Calculated properties

Crystal  Method  Formation enthalpy [eV/atom]
cubic strontium germanate  rev-vdW-DF2  -2.38